Zn₂GeSiN₄ (Pc), +1.5% biaxial strain in the (001) plane | PBE+D3 | hole effective mass (harmonic mean over directions): 1.081 m₀
Al₃PAsSb (Imm2) | DFT-r2SCAN | hole effective mass (harmonic mean over directions): 0.272 m₀
SnSSe, 2D sheet, +6% biaxial strain in its plane | PBE+D3 | hole effective mass (harmonic mean over directions): 1.860 m₀
SnSi₂O₆ (C222) | BLYP (remark: doubtful) | hole effective mass (harmonic mean over directions): 1.792 m₀
TiO₂ (Fm-3m), on the lattice of ZrO2 | DFT-PBEsol | hole effective mass (harmonic mean over directions): 0.573 m₀; vs measured: unstrained TiO2 (anatase, I41/amd): hole mass = 0.8 m_e
Ti₂ZrBa₃O₉ (Pmm2), -2.4% uniaxial strain along [010] | DFT-r2SCAN (remark: doubtful) | hole effective mass (harmonic mean over directions): 1.353 m₀
TiHfPb₂O₆ (P4mm), +2% biaxial strain in the (001) plane | DFT-PBE | hole effective mass (harmonic mean over directions): 0.601 m₀ | elastic strain energy: 6.693 meV per atom | average in-plane normal stress (+ tensile, − compressive): 4.088 GPa
AlB₂N₃ (P6₃/mmc), at 1.5 GPa | PBEsol+D3(BJ) | hole effective mass (harmonic mean over directions): 2.214 m₀
Ba2ZrTiO6 (P4/mmm) | DFT-PBE (remark: doubtful) | hole effective mass (harmonic mean over directions): 1.270 m₀
SnHf₂Pb₃O₉ (P3m1) | DFT-PBEsol | hole effective mass (harmonic mean over directions): 0.870 m₀
Ga3Al3As5Sb (Cm) | DFT-r2SCAN | hole effective mass (harmonic mean over directions): 0.194 m₀
ZnCdSSe (P3m1), +0.75% biaxial strain in the (0001) plane | DFT-PBEsol | hole effective mass (harmonic mean over directions): 0.294 m₀ | elastic strain energy: 0.685 meV per atom | average in-plane normal stress (+ tensile, − compressive): 0.771 GPa